DFT results

formula & space group & system & functional & remark & result \\
\hline
Ra₂FeTaO₆ & Fm-3m, No. 225 & - & MS1 & not the ground state & largest on-site spin moment 4.136 μB \\
Ti₂MoC₃(001) surface & Pnma, No. 62 & 13.7 Å thick & DFT-PBEsol & - & average DOS within approximately ±0.2 eV of the Fermi level 0.372 states/eV per atom \\
Ca6Mg2O & Fm-3m & (111) surface, 11.7 Å film & DFT-r2SCAN & - & vacuum work function 3.41 eV \\
YScPt2 & Fm-3m & - & DFT-HSE06 & - & average DOS within approximately ±0.4 eV of the Fermi level 0.456 states/eV per atom \\
PtB₂ & Pmmn, No. 59 & - & vdW-DF2 & - & average DOS within approximately ±0.4 eV of the Fermi level 0.311 states/eV per atom \\
Hf₄S₃Se₄Te & P3m1, No. 156 & Zr on the Hf site (site 2 of 4), 1 out of 12 & optB88-vdW & doubtful: it includes the strain energy of another functional's geometry & substitution energy E_sub 0.01 eV \\
TiGeO₄(001) surface & P2₁/c, No. 14 & 9.8 Å thick & AM05 & doubtful: it includes the strain energy of another functional's geometry & surface formation energy 1.11 J/m² \\
Cu₂HgSiS₃Se(010) surface & Cm, No. 8 & 11.6 Å thick & DFT-HSE06 & - & EA 4.46 eV \\
ordered Rb₀.₈K₀.₂F & I4/mmm, No. 139 & - & DFT-r2SCAN & doubtful & mh* (harmonic average over directions) 2.950 m_0 \\
Tl₃FeCl₅ & Fmmm, No. 69 & - & HSE12s & - & calculated energy gap between occupied and unoccupied states 3.852 eV; largest on-site spin moment 3.655 μB \\
CuSiO₃ & Pmma, No. 51 & Sn on the Si site, 1 out of 6 & BEEF-vdW & not the ground state; doubtful: it relaxed to a cell whose proportions differ from the given one's by over 8% & net μ_spin per cell 3.024 μB; largest on-site spin moment 0.607 μB \\
CaMg₆Y & P4/mmm, No. 123 & Li on the Mg site (site 1 of 2), 1 out of 24 & DFT-PBEsol & - & substitution energy E_sub 0.25 eV \\
AuAgIn(110) surface & I4mm, No. 107 & 7.6 Å thick & r2SCAN+SOC & doubtful: it includes the strain energy of another functional's geometry & surface formation energy 0.53 J/m² \\
TiMn₂Al(110) surface & Fm-3m, No. 225 & 6.2 Å thick & DFT-r2SCAN & doubtful & ⟨dNN⟩ 2.584 angstrom; distance between the top and bottom atomic planes of the slab 4.465 angstrom; shortest interatomic contact 2.562 angstrom \\
ScAg₂Sb & P4/mmm, No. 123 & Ta on the Sc site, 1 out of 8 & r2SCAN+D3(BJ)-ATM+SOC & doubtful & substitution energy E_sub 2.75 eV \\
YIrSi & Pnma & - & DFT-r2SCAN & - & average volume per atom 17.9 Å³ per atom \\
Sc₃AsSeS & Imm2, No. 44 & - & DFT-PBEsol & - & transverse sound velocity vt of the polycrystalline aggregate 3.479 km/s; elastic Debye temperature θD 432.2 K \\
ZrAg₂In(110) surface & P4mm, No. 99 & 4.5 Å thick & DFT-r2SCAN & - & vacuum work function 4.13 eV \\
Nb8Co & I4/mmm & - & DFT-PBEsol & - & a 9.593 angstrom; length of lattice vector c 3.259 angstrom; mass density 8.884 g/cm3; ⟨dNN⟩ 2.742 angstrom; shortest interatomic contact 2.726 angstrom \\
NaAuS & P6₃/mmc, No. 194 & neutral missing S atom, 24-site supercell, all Δμ = 0 relative to the elemental phases & PET-OMat-S (machine-learned potential) & doubtful: the cell's symmetry or starting geometry may have kept it from a lower structure & formation energy E_f 1.69 eV \\
Ba₃Zn₄Si₄ & C2/m, No. 12 & Al on the Zn site (4-fold site), 1 out of 12 & DFT-r2SCAN & - & a 6.485 angstrom; unit cell dimension b 25.07 angstrom; length of lattice vector c 4.379 angstrom; mean dopant–neighbour distance over the 4 closest atoms 2.624 angstrom; relative variation of the volume per atom 0.154 % \\
Sc2VC2 & C2/c & - & DFT-PBEsol & - & elastic Debye temperature θD 695.2 K \\
AlB₇Sb₈ & Imm2, No. 44 & - & DFT-r2SCAN & - & ΔEf 0.46 eV/atom \\
Ag3Zn4Al2 & C2/m & Cu substituting for Ag (next to 2 Ag, 4 Al and 6 Zn), 1 in 12 & DFT-PBEsol & - & substitution energy E_sub -0.02 eV \\